Computed values

Formula & Space group & Method & Remark & Result \\
\hline
Zr5Sn3 & No. 193 & r²SCAN & - & Zr RMS displacement per axis at 0 K 0.037 angstrom; Sn RMS displacement per axis at 0 K 0.034 angstrom \\
Ba2ZrSe2S2 & No. 139 & r2SCAN with spin–orbit coupling & The undoped crystal's own electrons and holes change the coefficient by 10 μV/K or more up to 10¹⁸ per cm³ at 600 K and up to 10¹⁹ at 900 K, and the second set's often at heavier doping and lower temperature too. Those values, of which some even have their sign reversed, hang on the gap, and on giving electrons and holes the same relaxation time. r2SCAN usually makes a gap too narrow. HSE06 gives these bands a gap of 1.03 eV & 300 K intrinsic carrier concentration 7.5e+13 per cm³; 600 K intrinsic carrier concentration 1.5e+17 per cm³; 900 K intrinsic carrier concentration 2.6e+18 per cm³ \\